[DFT (r2SCAN)] ordered LaInZnTe0.5Se2.5 (No. 6): hole mass (harmonic mean over directions) = 0.591 m_e, shear modulus (Hill average) = 13.62 GPa, Young's modulus (Hill average) = 33.43 GPa, energy of mixing from LaInZnTe3 and LaInZnSe3 in the P21/m structure = 7.290 meV/atom, Poisson's ratio (Hill average) = 0.227, longitudinal speed of sound in a polycrystal = 2.759 km/s
[DFT (LDA)] rhombohedral Bi2Se3 (R-3m), Pt substituting for Bi, 1 in 14 (remark: doubtful: it includes the strain energy of another functional's geometry): substitution energy = 1.52 eV
[DFT-PBEsol] HfNbMn2 (Fm-3m), neutral Mn-on-Hf antisite, 32-atom cell (remark: doubtful): net spin moment of the cell = 2.588 μB
[OFR2] As4Rh6Sc (No. 187), Si_{As} defect (9-fold site), 1 in 12: density of states within about 0.4 eV of the Fermi level = 0.532 states/eV per atom
[DFT-PBEsol] Ag2CrGaF8 (Cmmm), (010) surface, 3.8 Å film: net moment = 0.25 μB/atom
[optB88-vdW] Al5Pd2Zr(100) slab (No. 139), 6.1 Å film (remark: doubtful: it includes the strain energy of another functional's geometry): surface energy = 1.71 J/m2
[HSE06+D3] ordered W0.5Mo0.5S0.5Se1.5 (No. 26), two-dimensional structure, 2 layers: calculated smallest direct gap = 1.882 eV
[PET-OMAD-S (machine-learned potential)] Ga2Al3As3Sb2 (Imm2) (remark: without LO-TO splitting): top optical phonon = 357 cm-1
[vdW-DF2] Co5Fe, thin (010)-oriented layer, about 10 Å thick, with Ni for the outermost Co: density of states within about 0.2 eV of the Fermi level = 0.960 states/eV per atom, spin polarisation near the Fermi level = -66.70 %, largest spin moment on one atom = 2.679 μB
[MS1] Br6CrLiRb2(10-10) slab (No. 164), 18.9 Å film (remark: doubtful: it includes the strain energy of another functional's geometry): surface energy = 0.10 J/m2
[mBEEF] AgGaSc (No. 189): density of states within about 0.2 eV of the Fermi level = 0.355 states/eV per atom
[DFT-PBEsol] LiO6ScTi2 (No. 146), Sc_{Li}× defect, 40-atom cell: net spin moment of the cell = 2 μB, largest spin moment on one atom = 0.218 μB
[DFT (r2SCAN)] CsK3Au2Sb2 (Pm), neutral Cs vacancy, 32-atom cell: mean outward shift of the defect site's first shell of neighbours = -0.147 Å, largest shift of a host atom = 0.979 Å
[r2SCAN+SOC] TiWB2 (Amm2), neutral B vacancy (site 1 of 2), 28-atom cell, from the pure elements: defect formation energy = 3.01 eV
[DFT (r2SCAN)] GaLaRh(11-20) slab (No. 194), 8.7 Å film: mean distance to the nearest neighbour = 2.632 Å, distance between the film's outermost nuclei = 7.147 Å, shortest distance between two atoms = 2.419 Å
[hybrid DFT (HSE06)] F2O4Pb2S(001) slab (No. 15), 4.1 Å film: ionization energy = 7.35 eV